First-principles data

Task: estimate the DFT-r2SCAN result for orthorhombic RuMoP.
Answer: formation energy per atom -0.56 eV per atom

Task: estimate the DFT-HSE06 result for HgGeS in Imm2.
Answer: calculated band gap Eg 0.45 eV

Task: estimate the DFT-r2SCAN result for CoNi8 in I4/mmm.
Answer: volume 10.5 Å³/atom

Q: What does DFT-HSE06 give for AlScLa2O6 in R-3?
A: The calculated band gap Eg is 6.06 eV.

Q: What does DFT-HSE06 give for Ti11Cu4S24 in P-1 (spin-paired calculation)?
A: The calculated band gap Eg is 0.66 eV.

Task: estimate the BSE on r2SCAN result for (NF3)(CF4) in R3m.
Answer: linear dichroism at the N 1s absorption edge 15.18 Mb and redshift of the first nitrogen K-edge peak from the conduction band onset by the Bethe-Salpeter equation 9.7 eV

Task: estimate the Boltzmann equation in the hybrid HSE06 result for HgAl2SiAs4 in Pmn21 (temperature: 300, grain: 50).
Answer: orientationally averaged κph at T = 300 K from the BTE with HSE06 force constants 6.32 W/mK, min. principal κL (300 K, BTE, HSE06) 5.36 W/mK, ratio of maximum to minimum directional lattice thermal conductivity at 300 K from the Boltzmann transport equation with HSE06 1.28, phonon ⟨Γ/ω⟩ at 300 K (HSE06, BTE) 0.78 %, relative coherence contribution to the lattice thermal conductivity at 300 K (BTE, HSE06) 1.65 % and orientation-averaged phonon thermal conductivity at 300 K for a crystallite size of 50 nm, calculated with the HSE06 hybrid functional 2.3 W/mK

Task: estimate the r2SCAN+rVV10 result for CsGeTe2 in P21/c.
Answer: calculated density 4.56 g cm⁻³, E_compound − E_competing phases 20 meV/atom and cohesive energy per atom 3.08 eV per atom